Simulation summary

[DFT (PBEsol)] TiNbO4 (Cmmm), -3% biaxial strain in the (100) plane, other dimensions held: near-Fermi-level density of states (DOS, window half-width ≈ 0.2 eV) = 0.487 states/eV per atom, strain energy per atom = 42.34 meV atom⁻¹, average in-plane normal stress (+ tensile, − compressive) = -22.16 GPa
[revPBE] ordered HfS0.5Se0.5Te (P3m1): near-Fermi-level density of states (DOS, window half-width ≈ 0.2 eV) = 0.184 states/eV per atom
[rev-vdW-DF2] tetragonal tungsten silicide (I4/mmm), -2% axial strain in the [100] direction: near-Fermi-level density of states (DOS, window half-width ≈ 0.2 eV) = 0.109 states/eV per atom, strain energy per atom = 6.768 meV atom⁻¹, applied uniaxial stress (σ > 0 for tension) = -8.006 GPa
[DFT (LDA)] zirconium(IV) selenide (Fm-3m) (remark: doubtful): near-Fermi-level density of states (DOS, window half-width ≈ 0.2 eV) = 0.500 states/eV per atom
[vdW-DF2] SrNiSnH (P4/nmm), biaxially strained by -2.4% in the (100) plane: near-Fermi-level density of states (DOS, window half-width ≈ 0.2 eV) = 0.345 states/eV per atom
[DFT (PBEsol)] Au7Cu (C2/m) (remark: doubtful: the k-mesh, or the interpolation on it, may be too coarse): near-Fermi-level density of states (DOS, window half-width ≈ 0.2 eV) = 0.262 states/eV per atom
[vdW-DF-cx] RuTiCN (P63mc), at 2 GPa: near-Fermi-level density of states (DOS, window half-width ≈ 0.2 eV) = 0.441 states/eV per atom
[DFT (PBE)] ordered Ta0.5Nb0.5P (P3m1) (remark: doubtful): near-Fermi-level density of states (DOS, window half-width ≈ 0.2 eV) = 0.419 states/eV per atom
[DFT (LDA)] PtNiAl3 (P3m1), under 12 GPa: near-Fermi-level density of states (DOS, window half-width ≈ 0.2 eV) = 0.193 states/eV per atom
[DFT (PBEsol)] ordered In0.25Al0.75Sb (Pmm2), in the unit cell of GaAl3Sb4: near-Fermi-level density of states (DOS, window half-width ≈ 0.2 eV) = 0.603 states/eV per atom
[DFT (PBEsol)] Li2CuAs (Fm-3m), in the unit cell of Li2NaAs: near-Fermi-level density of states (DOS, window half-width ≈ 0.2 eV) = 0.342 states/eV per atom, average v_F = 5.326 10⁵ m/s
[DFT (PBEsol)] ReSSe, nanosheet: near-Fermi-level density of states (DOS, window half-width ≈ 0.2 eV) = 0.546 states/eV per atom, average in-plane Young's modulus Y_2D = 126.9 N/m
[r²SCAN+rVV10] Ti2CS2 (I4/mmm) (remark: doubtful): near-Fermi-level density of states (DOS, window half-width ≈ 0.2 eV) = 0.197 states/eV per atom
[DFT (PBEsol)] TaTi2VSi4 (Pmmm), biaxially strained by -3.6% in the (001) plane: near-Fermi-level density of states (DOS, window half-width ≈ 0.2 eV) = 0.568 states/eV per atom
[DFT (LDA)] CaZn2Sb2 (P-3m1): near-Fermi-level density of states (DOS, window half-width ≈ 0.2 eV) = 0.046 states/eV per atom
[rVV10] ZnGeO2 (P4/nmm): near-Fermi-level density of states (DOS, window half-width ≈ 0.2 eV) = 0.144 states/eV per atom
[LDA (VWN)] Ga2SeTe2 (R-3m): near-Fermi-level density of states (DOS, window half-width ≈ 0.2 eV) = 0.410 states/eV per atom
[DFT (PBE)] TaTiSi4 (F222), under 2.5 GPa: near-Fermi-level density of states (DOS, window half-width ≈ 0.2 eV) = 0.256 states/eV per atom
[DFT (r2SCAN)] PtCu2 (P-3m1), in the unit cell of PtNi2: near-Fermi-level density of states (DOS, window half-width ≈ 0.2 eV) = 0.312 states/eV per atom, average v_F = 9.193 10⁵ m/s
[optB88-vdW] ordered Hf0.4Zr0.6N (C2/m), biaxially strained by +2.4% in the (010) plane: near-Fermi-level density of states (DOS, window half-width ≈ 0.2 eV) = 0.321 states/eV per atom
[WC] ZnAl2CGe (P3m1): near-Fermi-level density of states (DOS, window half-width ≈ 0.2 eV) = 0.415 states/eV per atom
[PW91] WNbS4, nanosheet: near-Fermi-level density of states (DOS, window half-width ≈ 0.2 eV) = 0.447 states/eV per atom
[DFT (PBE)] Li6CS (P-6m2): near-Fermi-level density of states (DOS, window half-width ≈ 0.2 eV) = 0.111 states/eV per atom, G_Hill = 23.54 GPa, Hill Young's modulus E_H = 58.56 GPa, second-order elastic constant C11 = 74.19 GPa, second-order elastic constant C12 = 39.40 GPa, second-order elastic constant C13 = 6.14 GPa
[DFT (PBE)] LiBi (P4/mmm), under 4 GPa (remark: doubtful): near-Fermi-level density of states (DOS, window half-width ≈ 0.2 eV) = 0.296 states/eV per atom
[optB86b-vdW] WTaSe2Te2 (P-6m2): near-Fermi-level density of states (DOS, window half-width ≈ 0.2 eV) = 0.559 states/eV per atom
[DFT (LDA)] LiTi3S6 (P-3m1): near-Fermi-level density of states (DOS, window half-width ≈ 0.2 eV) = 0.369 states/eV per atom
[SCAN] beta-brass (CuZn): near-Fermi-level density of states (DOS, window half-width ≈ 0.2 eV) = 0.233 states/eV per atom, average v_F = 13.41 10⁵ m/s
[DFT (r2SCAN)] HfReS2Se2 (P-6m2): near-Fermi-level density of states (DOS, window half-width ≈ 0.2 eV) = 0.401 states/eV per atom
[DFT (r2SCAN)] L10 AgAu, -1% axial strain in the [100] direction: near-Fermi-level density of states (DOS, window half-width ≈ 0.2 eV) = 0.272 states/eV per atom, average v_F = 13.02 10⁵ m/s, strain energy per atom = 0.044 meV atom⁻¹, applied uniaxial stress (σ > 0 for tension) = -0.408 GPa
[LAK] SrCaScTcO6 (F-43m): near-Fermi-level density of states (DOS, window half-width ≈ 0.2 eV) = 0.536 states/eV per atom
[DFT (LDA)] PtNiCu3 (P3m1), in the unit cell of PtNiAl3 (remark: doubtful): near-Fermi-level density of states (DOS, window half-width ≈ 0.2 eV) = 0.780 states/eV per atom
[DFT (r2SCAN)] WSeO6 (P4mm), in the unit cell of WMoO6 (remark: doubtful): near-Fermi-level density of states (DOS, window half-width ≈ 0.2 eV) = 0.259 states/eV per atom